Simulation summary

Sr0.25La0.75Al4 [I4/mmm], random alloy | DFT (r2SCAN) | volume: 21.4 A^3/atom